Computed values

[HSE] zinc-blende SiGe (space group F-43m, cubic), Pt incorporated on the Si sublattice (PtSi), ordered compound, not a random alloy, M_tot(q = 0) = 2 μB, M_tot(q = -1) = 1 μB (remark: the same atoms are lower as another defect; the spin is unsure; such energies were too low in their lab check): vertical luminescence energy for conduction-band electron capture, initial defect charge 0 = 0.27 eV, Franck-Condon photoionization energy for electron release from charge -1 = 0.61 eV, Eem for hole capture at q = -1 (vertical, if radiative) = 0.48 eV, vertical optical ionization energy, hole to the valence band, initial charge state 0 = 0.82 eV